Calculated properties

PBE+D3(BJ) gives ordered ZrSe0.75S1.25 [Cm, monoclinic] an orientationally averaged effective hole mass (harmonic average) of 0.545 m0.

DFT-PBEsol predicts that ordered Sn0.5Si0.5C [P3m1, trigonal] (+3% strain along [1-100], no Poisson relaxation) has an orientationally averaged effective hole mass (harmonic average) of 0.450 m0, an energy relative to the unstrained structure of 11.62 meV atom⁻¹ and a stress along the uniaxial loading direction (positive for tension) of 9.339 GPa.

DFT-PBEsol predicts that barium aluminum niobate (Ba2AlNbO6) [Fm-3m, cubic] has an orientationally averaged effective hole mass (harmonic average) of 1.119 m0, a Voigt–Reuss–Hill shear modulus of 103.9 GPa, a polycrystalline Young's modulus (Hill) of 259.5 GPa, a Poisson's ratio from the Hill-averaged bulk and shear moduli of 0.249 and a polycrystalline longitudinal sound velocity of 6.938 km s⁻¹.

DFT-PBEsol predicts that Mo2F5 [C2/c] (remark: not the ground state; doubtful) has an orientationally averaged effective hole mass (harmonic average) of 1.999 m0 and a largest local spin magnetic moment μ_spin of 2.067 μB.

PBE+rVV10L predicts that Pt2ZnCdF12 [P-1, triclinic] ((001) in-plane biaxial strain of -3%) (remark: doubtful) has an orientationally averaged effective hole mass (harmonic average) of 3.314 m0.

DFT (LDA) predicts that stishovite (silicon(IV) oxide) ([001], [110] shear strain component = +6.75%) has an orientationally averaged effective hole mass (harmonic average) of 1.231 m0, an energy relative to the unstrained structure of 27.43 meV atom⁻¹ and a τ of 16.75 GPa.

DFT (LDA) predicts that titanyl fluoride (TiOF2) [P4/mmm, tetragonal] (at p = 3 GPa) has an orientationally averaged effective hole mass (harmonic average) of 0.551 m0.

GFN1-xTB (tight binding) predicts that C3Si2 [R3m, rhombohedral] ((0001) in-plane biaxial strain of +1%) has an orientationally averaged effective hole mass (harmonic average) of 0.942 m0.

DFT-PBEsol predicts that Sn2SiGeO8 [Cmmm, orthorhombic] has an orientationally averaged effective hole mass (harmonic average) of 1.381 m0, a Voigt–Reuss–Hill shear modulus of 116.6 GPa and a polycrystalline Young's modulus (Hill) of 298.4 GPa.

DFT-PBEsol gives a sheet of SnSe (+1% biaxial strain in its plane) (remark: doubtful) an orientationally averaged effective hole mass (harmonic average) of 0.092 m0.

GLLB-SC gives Al3B5N8 [Pmm2, orthorhombic] (at p = 1 GPa) (remark: doubtful) an orientationally averaged effective hole mass (harmonic average) of 1.127 m0.

DFT-PBE gives Ta2LiAgO6 [Cmmm, orthorhombic] (with the lattice vectors of NaLiTa2O6) an orientationally averaged effective hole mass (harmonic average) of 0.878 m0.

DFT-PBE predicts that ordered Hg0.5Mg0.5S [P3m1, trigonal] has an orientationally averaged effective hole mass (harmonic average) of 0.324 m0, a Voigt–Reuss–Hill shear modulus of 17.00 GPa, a polycrystalline Young's modulus (Hill) of 46.04 GPa, a C11 of 77.43 GPa and a C12 of 44.70 GPa.

DFT-PBE gives AlScY2O6 [P4/mmm, tetragonal] (with the lattice vectors of Bi2ScAlO6) (remark: doubtful) an orientationally averaged effective hole mass (harmonic average) of 1.084 m0.

DFT-PBEsol predicts that CsCNS [Pnma, orthorhombic] ([010], [001] shear strain component = +3.6%) has an orientationally averaged effective hole mass (harmonic average) of 4.118 m0, an energy relative to the unstrained structure of 0.137 meV atom⁻¹ and a τ of 0.043 GPa.

DFT-PBEsol gives ordered In0.75Al0.25N [Pm, monoclinic] ((001) in-plane biaxial strain of -1.5%) an orientationally averaged effective hole mass (harmonic average) of 0.175 m0, an energy relative to the unstrained structure of 5.259 meV atom⁻¹ and a mean biaxial stress (tension positive) of -3.883 GPa.

DFT-PBEsol gives ordered Ge0.25Si0.75O2 [C2/m, monoclinic] ((100) in-plane biaxial strain of -1%) an orientationally averaged effective hole mass (harmonic average) of 1.264 m0, an energy relative to the unstrained structure of 2.914 meV atom⁻¹ and a mean biaxial stress (tension positive) of -5.304 GPa.

DFT-r2SCAN predicts that Ga5AlSb6 [P3m1] (at 3 GPa) has an orientationally averaged effective hole mass (harmonic average) of 0.105 m0.

DFT (LDA) gives Tl2TeCl6 [Fm-3m, cubic] (+2% strain along [001], no Poisson relaxation) (remark: doubtful) an orientationally averaged effective hole mass (harmonic average) of 3.479 m0.

DFT-PBEsol predicts that brizziite (sodium metaantimonate) ((0001) in-plane biaxial strain of +0.5%) (remark: doubtful) has an orientationally averaged effective hole mass (harmonic average) of 4.481 m0.

DFT-PBEsol gives Hf2ZrPb3O9 [Cm, monoclinic] (remark: doubtful) an orientationally averaged effective hole mass (harmonic average) of 0.849 m0.

DFT-PBEsol gives CuLiAg2Lu4S8 [Cm, monoclinic] ((001) in-plane biaxial strain of -0.75%) an orientationally averaged effective hole mass (harmonic average) of 0.521 m0, an energy relative to the unstrained structure of 0.992 meV atom⁻¹ and a mean biaxial stress (tension positive) of -0.978 GPa.

DFT-PBE predicts that PbSn2ZnO4 [I4mm, tetragonal] has an orientationally averaged effective hole mass (harmonic average) of 0.997 m0.

DFT (LDA) gives ordered Ge0.5Si0.5O2 [Cmmm, orthorhombic] an orientationally averaged effective hole mass (harmonic average) of 1.245 m0.